Compound	Space group	System	Theory	Remark	Result
reaction Al(iPr-amd)Cl* → Al(iPr-amd)* + Cl* on Al/Ni-terminated NiAl(110)	-	iPr-amd: N,N'-diisopropylacetamidinate	optB88-vdW//rev-vdW-DF2	the same calculation in rev-vdW-DF2 missed its lab check; the top lies below the separated reactants or products	forward barrier E_a,fwd, referenced to the adsorbed reactant 0.41 eV
In2O3 (amorphous)	-	O atom (neighbours In at 2.09 Å (which has 6 O), In at 2.15 Å (5 O), In at 2.17 Å (5 O), In at 2.22 Å (6 O)), non-defective cell, melt-quench realization 4, spectrum broadened by 1 eV, photon energies calibrated using the experimental ZnO peak	LAK with a full core hole on r²SCAN geometries	not checked against measurements; a learned potential made the glass	maximum cross-section σ_max of the 1st of 3 O K-edge absorption peaks 0.70 Mb; X-ray absorption cross-section σ at the 2nd of 3 O K-edge peaks 0.78 Mb; oxygen K-edge X-ray absorption cross section at peak 3 of 3 0.84 Mb
a-HfO2 slab with 6.7 surface OH per nm²	-	HfCl4 adsorbed on a full inhibitor layer of acetic acid (bound by AcOH + OH* → C2H3O2* + H2O; 6.7 per nm²), supercell area of 1.19 nm²	r²SCAN+rVV10	one patch of a glass that a learned potential made	d_min(Hf_molecule–O_inhibitor) 2.09 angstrom; vertical distance of the precursor's Hf above the undisturbed layer's highest heavy atom 1.1 angstrom; q_Bader of the adsorbed molecule -0.10 e
aqueous cleavage of the Si-O bond of Si(OSi(OH)3)2F-OSi(OH)3 (a cluster model of SiO2) by water (helped by H3PO4)	-	3 extra explicit H2O, [etchant] = 1 M, associative pathway	ωB97M-V/SMD//B3LYP-D4	this method missed its lab check	electronic energy ΔE of the third reaction intermediate (adduct) measured from the separated reactants -26.3 kJ/mol; electronic energy of TS4 (Si–O bond cleavage) relative to the separated reactants -23.2 kJ/mol; product complex (PC) electronic energy relative to infinitely separated reactants -40.2 kJ/mol
amorphous indium-gallium oxide (1:2 In:Ga)	-	O atom (bonded to 1 In and 2 Ga; 2.76 Å from the defect) at an O vacancy holding one H (charge +1; as H on metal; the missing O was bonded to 1 In and 3 Ga; nearest metals Ga at 2.1 Å, Ga at 2.1 Å, In at 2.2 Å, Ga at 2.4 Å and Ga at 3.2 Å)	HSE06 on r²SCAN geometries	such values missed their lab check; a learned potential made the glass	C_Q (e²qQ/h) of ¹⁷O 5.43 MHz
freestanding corundum-type Al2O3 (α phase, R-3c) nanosheet with (01-12) faces and a thickness of 8 cation layers	-	indexed using lattice constants 4.8 × 4.8 × 13.0 Å, double-sided O adsorption as peroxo species, +1 O per face per lateral cell of 24 Å²	r²SCAN+rVV10	the same calculation in HSE06 missed its lab check; the k-mesh can miss a band edge	IE from the bulk valence band edge (two-face mean) 8.76 eV
gaseous MoF2	-	-	PBE0-D3(BJ)	-	energy of the broken-symmetry triplet relative to the quintet 74.5 kJ/mol
a-SiO2 slab with 4.1 surface OH per nm²	-	reaction O-H* + HfCp(OMe)3 → O-Hf(C5H5)(OMe)2* + MeOH (HfCp(OMe)3 = (cyclopentadienyl)trimethoxohafnium) at a full inhibitor layer of acetic acid (bound by AcOH + OH* → C2H3O2* + H2O; 3.4 per nm²), lateral cell area 1.45 nm², under 10 Pa of gas	transition-state theory on HSE06-D3(BJ)//r²SCAN+rVV10	not checked against measurements; one patch of a glass that a learned potential made; the slab has a lower form; with estimated vibrations	Arrhenius activation energy of the surface reaction starting from the adsorbed state at 250 °C 0.59 eV; log10[k(250 °C)/s⁻¹] for the adsorbed precursor state reacting 7.5; base-10 logarithm of the reverse rate coefficient in s⁻¹ at 250 °C 10.3; log10 of the reaction probability per surface collision at 250 °C -9.1
SiH3/ZrSi2(021) adlayer (Si-terminated substrate, axes c < a < b)	-	A = 0.92 nm²	rev-vdW-DF2	-	WF at 1.1 per nm² 4.66 eV; average Bader charge per adsorbate at a coverage of 1.1 nm⁻² -0.16 e; WF at 2.2 per nm² 4.41 eV; average Bader charge per adsorbate at a coverage of 2.2 nm⁻² -0.18 e; WF at 3.3 per nm² 4.32 eV; average Bader charge per adsorbate at a coverage of 3.3 nm⁻² -0.19 e
gaseous Co(CO)2	-	name: dicarbonylcobalt	binary-encounter-Bethe (BEB) theory on Hartree-Fock orbitals with an ωB97M-V threshold	not checked against measurements; Hartree-Fock's electronic state may differ from DFT's	electron-impact ionisation rate coefficient for Maxwellian electrons at kT = 2 eV 5.3e-16 m³/s; electron-impact ionisation rate coefficient for Maxwellian electrons at kT = 3 eV 2.5e-15 m³/s; electron-impact ionisation rate coefficient for Maxwellian electrons at kT = 5 eV 1.2e-14 m³/s; electron-impact ionisation rate coefficient for Maxwellian electrons at kT = 10 eV 5.3e-14 m³/s
*Mo(NH2)(HF)F3 → *Mo(NH2)F3 + *HF on β-Mo2N(001) (Mo/N-terminated)	-	-	harmonic transition-state theory on r²SCAN+rVV10//rev-vdW-DF2	the same calculation in rev-vdW-DF2 missed its lab check on barriers; may include the slab's own magnetism; a lower minimum than the products' lies just after the saddle	log10 of the reverse rate constant in s⁻¹ at 300 °C, per site at unit coverages 9.9
gas-phase reaction Si(nPr)F3 → SiHF3 + propene	-	-	transition-state theory on ωB97M(2)//PBE0-D3(BJ)	not checked against measurements	base-10 logarithm of the high-pressure limiting rate constant (in s⁻¹) at 200 °C -24.2; base-10 logarithm of the high-pressure limiting rate constant (in s⁻¹) at 300 °C -17.6; base-10 logarithm of the high-pressure limiting rate constant (in s⁻¹) at 400 °C -13.0
Pt_2/ZnO(10-10) (wurtzite, bare surface)	-	most favorable adsorption geometry found, cluster unreacted with the surface	PBEsol	the same calculation in r2SCAN+rVV10 missed its lab check	E_b = [n E_adatom/slab − E_cluster/slab − (n − 1) E_slab]/n 0.61 eV; reaction energy for cluster(N) → cluster(N−1) + isolated adatom, all adsorbed 1.22 eV; per-atom energy with the bulk metal as zero 2.65 eV
gaseous GeCpCl3	-	name: trichloro(cyclopentadienyl)germane	ωB97M-V without VV10//ωB97X-D3(BJ)	-	molecular dipole moment 2.55 D
HCOOH on Si0.5Ge0.5(100)-(2×1):H, one H on every dimer atom	-	not dissociated, surface concentration 0.82E14 cm-2	rev-vdW-DF2//r²SCAN+rVV10	not checked against measurements; one random arrangement of the alloy; at best metastable, as a reacted form is lower in r2SCAN+rVV10	ΔE_ads (negative means binding) -0.29 eV
fragmentation [BaBr]⁺ → [Ba]⁺ + Br (gas phase)	-	-	ωB97M-V//ωB97X-D3(BJ)	not checked against measurements	E_diss at 0 K 4.21 eV
amorphous MoO3 with 4.1 OH per nm² (a model of molybdenum's native oxide), carrying the product of O-H* + MoO2Cl2 → O-MoO2Cl* + HCl	-	reaction MoO2Cl* + H2 → (MoO2Cl·H2)* (with its H-H bond parted), 1.46 nm² cell	r²SCAN+rVV10	not checked against measurements; one patch of a glass that a learned potential made; the path was followed in a higher electronic state; the precursor's own reaction is doubtful	ΔE_rxn (separated reactants → adsorbed products) -0.98 eV
clean (-111)-oriented monoclinic ZrO2 surface	-	O atom (bonded to C, and to Zr of the surface; accepting an H bond from O) of intact adsorbed hexafluoroacetylacetone (enol), areal coverage of 0.75 per square nanometer	PBEsol ΔSCF on r²SCAN+rVV10 geometries	not checked against measurements; at best metastable, as a reacted form is lower	core-level O 1s binding-energy shift (relative to O bonded to C in gaseous Hhfac) -2.38 eV
shorted capacitor of monoclinic (P21/c) HfO2 (001) between Si-ended CoSi2(001) electrodes	-	8 cation planes thick, clamped to the polar phase's lattice, twofold axis a along the polar phase's long axis, fluorite-type CoSi2 strained to fit the film, abrupt single-domain model	RPBE on r²SCAN+rVV10 geometries	the same calculation in HSE06 missed its lab check; the electrode is strained by up to 5.6%	electron injection barrier (average of top and bottom contacts) 0.76 eV; mean Schottky barrier for holes at the two interfaces 3.44 eV
Ga2 La1	P6/mmm, no. 191	r2SCAN-relaxed structure	r²SCAN	the lattice has imaginary phonons at 295 K in one or more functionals	resistivity–mean free path product for transport along a, constant-λ approximation 16.8 ×10⁻¹⁶ Ω m²; ρ₀λ product along c (constant mean free path approximation) 24.0 ×10⁻¹⁶ Ω m²; resistivity × mean free path (constant MFP, based on direction-averaged conductivity) 18.6 ×10⁻¹⁶ Ω m²
gas-phase dipolar dissociation e⁻ + BH2(NH3) → BH2⁻ + NH3⁺ + e⁻	-	-	CCSD(T)//ωB97X-D3(BJ)	not checked against measurements; a ground state's spin is unsure	thermodynamic threshold energy at 0 K 11.16 eV
the first transition state in the aqueous cleavage of the Si-O bond of Si(OH)3-OSi(OH)3 (a cluster model of SiO2) by F⁻	-	3 further explicit waters, etchant at 1 mol/L, associative path; at this point: Si-F forms	B3LYP-D4/C-PCM	-	Si–O(leaving group) distance 1.634 angstrom; abs(ν_imag) 164 cm⁻¹; silicon–fluorine separation along the forming bond 2.130 angstrom; bond angle between the attacking and departing groups 84 deg
surface reaction Co(CH3C(O)CHC(CH2)O)(acac)(ads) → Co(acac)(ads) + CH3C(O)CHC(CH2)O(ads) on the Co/Si termination of CoSi(100)	-	acac: acetylacetonate	RPBE//rev-vdW-DF2	DFT didn't follow the whole path	forward barrier E_a,fwd, referenced to the adsorbed reactant 0.82 eV
CuAu-ordered GaAlAs2	P-4m2	interstitial Ar, an ordered alloy	DD-RSH-CAM	a lower state may be missing; this method missed its lab check	only stable charge state 0.00 e
wurtzite GaN doped with 50% Sc on the cation sites	-	(0001) film, -1% epitaxial strain, one Ga24Sc24N48 SQS supercell	r²SCAN+rVV10	-	unit-cell volume per cation site 25.17 Å3; c/a ratio 1.547; ⟨u⟩ 0.3923; (σ_xx + σ_yy)/2 with z along the plane normal, tensile positive -2.0 GPa
gaseous SiH(NH2)2	-	name: diamidohydridosilicon	r²SCAN-D4//ωB97X-D3(BJ)	not checked against measurements	IP_vert 7.28 eV; AIE 5.97 eV; electron affinity at the fixed neutral geometry -0.07 eV; adiabatic EA 0.61 eV; vertical detachment energy of the anion 1.49 eV
a-Si3N4 slab terminated by NH2 (4.3 nm⁻²) and NH (4.3 nm⁻²)	-	reaction N-H* + MoO2(acac)2 → N-MoO2(acac)* + Hacac (MoO2(acac)2 = bis(acetylacetonato)dioxomolybdenum), supercell area of 2.33 nm²	rev-vdW-DF2//r²SCAN+rVV10	r2SCAN+rVV10 missed its lab check on barriers; a lower path may exist; its edge-sharing tetrahedra may be unusually reactive; one patch of a glass that a learned potential made; the slab has a lower form	activation barrier relative to the adsorbed state 0.68 eV; apparent activation energy relative to the separated reactants -0.33 eV
c-boron nitride	-	P_N	DD-RSH-CAM	-	most positive stable charge state 1 e; q_min (lowest stable charge state) 0.00 e
platinum (Pt)	Fm-3m, no. 225	slip by 1/6[11-2] on (111), 3% out-of-plane tensile strain, with work against the resulting constant stress counted in the energy	LDA on r²SCAN geometries	not checked against measurements; the energy rises all the way to the end	unstable SFE with out-of-plane relaxation only 266 mJ/m²
gas-phase reaction of Pt(CH3)2 with SiH2Cl2 giving the oxidative-addition product Pt(SiH2Cl)(CH3)2Cl	-	-	transition-state theory with Eckart tunneling on PW6B95-D3(BJ)//ωB97X-D3(BJ)	the same calculation in ωB97M-V missed its lab check on rates; overstated, as the saddle lies below the reactants; may be far slower at low pressure	log₁₀ of the rate coefficient in cm³ molecule⁻¹ s⁻¹ at 100 °C in the high-pressure limit -9.6; log₁₀ of the rate coefficient in cm³ molecule⁻¹ s⁻¹ at 200 °C in the high-pressure limit -9.7; log₁₀ of the rate coefficient in cm³ molecule⁻¹ s⁻¹ at 300 °C in the high-pressure limit -10.4; log₁₀ of the rate coefficient in cm³ molecule⁻¹ s⁻¹ at 400 °C in the high-pressure limit -11.0
electron-attachment-induced fragmentation of vapor-phase HfCl3(NiPr2) into HfCl2(NiPr2)⁻ and neutral Cl	-	-	r²SCAN-D4//ωB97X-D3(BJ)	not checked against measurements	thermodynamic threshold energy at 0 K 4.76 eV
isolated neutral Ti–Te atom pair	-	most stable electronic state found	scalar-relativistic r²SCAN	-	E_HOMO at R = 0.25 Å -2.06 eV; E_HOMO at R = 0.3 Å -5.11 eV; E_HOMO at R = 0.35 Å -5.14 eV; E_HOMO at R = 0.4 Å -5.24 eV; E_HOMO at R = 0.45 Å -5.00 eV; E_HOMO at R = 0.5 Å -5.37 eV